According to B3LYP-D4/C-PCM, intermediate 2 of the OH⁻-induced Si-Si bond cleavage of Si(SiH₃)(OH)₂-SiH₃, a cluster model of silicon, in water (1 further explicit water, etchant at 1 mol/L, associative path; at this point: with the bond broken and a new group on the center) has a Si-Si distance (bond to the leaving group) of 4.081 Å.